Calculated properties

With DFT (r2SCAN), we obtain for AgNiIn2 (P3m1) (at 4 GPa) a unit-cell parameter a of 3.125 Å, a c lattice constant of 8.632 Å, a ρ_calc of 9.013 g/cm3, a nearest-neighbor distance averaged over all atoms of 2.664 Å, a smallest first-neighbour distance of nickel of 2.560 Å and a d_max from Ni to its first coordination shell of 2.618 Å.
Calculations on LiNi2IO6 (R3) with hybrid DFT (HSE06) yield a calculated min. direct gap of 3.893 eV and a maximum site-projected spin moment of 1.726 μB.